(100)-oriented FeUAs2 surface (space group P4/nmm), 3.9 Å film / DFT-r2SCAN (remark: doubtful) / density of states within about 0.2 eV of the Fermi level 0.664 states/eV per atom / spin polarisation near the Fermi level -55.35 % / largest spin moment on one atom 3.000 μB
(11-20)-oriented Al6NiRh3 surface (space group P3m1), 8.2 Å film / DFT-r2SCAN / surface energy 1.72 J/m2
LiLa3Ti4O12 (space group Cm), neutral La vacancy (11-fold site), 40-atom cell, from the pure elements / SevenNet-0 (machine-learned potential) / defect formation energy 3.36 eV
hP16-WB3 (space group P63/mmc) / LAK / density of states within about 0.4 eV of the Fermi level 0.081 states/eV per atom
NbZr2HfS8 (space group C2/m), two-dimensional structure, 1 layer / DFT-r2SCAN / work function 5.51 eV
SrMg2InGe (space group I4mm) / DFT-r2SCAN / lattice constant a 4.578 Å / lattice constant c 12.16 Å / density 4.217 g/cm³ / mean distance to the nearest neighbour 2.889 Å / shortest distance between two atoms 2.699 Å
TaNbW2Co12 (space group Pmm2), neutral W vacancy (site 2 of 2), 32-atom cell, from the pure elements / DFT-r2SCAN / defect formation energy 3.02 eV
Ga4GeSb2Te (space group I-42m) / DFT-r2SCAN / calculated widest gap near the Fermi level 0.491 eV / calculated gap between filled and empty levels 0.491 eV
(110)-oriented Rh3NbTi2 surface (space group P4/mmm), 8.2 Å film / HSEsol+SOC / work function 4.32 eV
Bi3GaAl2Cs3H3 (space group R3) / DFT-r2SCAN / volume 30.3 Å³/atom
(11-20)-oriented ordered Mg0.8Zn0.2Se surface (space group R3m), 6.2 Å film / DFT-PBEsol / ionization energy 5.92 eV
ZnCdGeO4 (space group Cm), point defect F_{i}^{0}, 28-atom cell / r2SCAN+rVV10 / net spin moment of the cell 1 μB / largest spin moment on one atom 0.142 μB